First-principles data

PBEsol run on cubic Cu (Fm-3m, No. 225), randomly placed Ir atoms on Cu sites, concentration of 2.9 per 100 host sites finished: closest Ir···Ir contact = 2.55 Å, d_min(Ir–Cu) = 2.53 Å, closest Cu···Cu contact = 2.47 Å